Simulation summary

r2SCAN run on ZnIn4Ga(101) surface (space group No. 97), half a layer of Ga termination above In finished: perpendicular relaxation of the outermost gallium atoms away from the slab's central plane = -0.42 angstrom
r2SCAN run on SrCaCuSi3(010) surface (space group No. 69), half a layer of SrCa termination above CuSi3 finished: perpendicular relaxation of the outermost strontium atoms away from the slab's central plane = -0.18 angstrom, perpendicular relaxation of the outermost calcium atoms away from the slab's central plane = -0.50 angstrom